We ran r2SCAN on Na3Ti14N18 [C2/m] and found that its shear modulus is 169 GPa and its Young's modulus is 405 GPa.
We ran r2SCAN on the (101) surface of Zn15Hf16RuO48 [P1] (remark: perhaps lowered by a distortion) and found that its surface energy is 1.6 J/m2.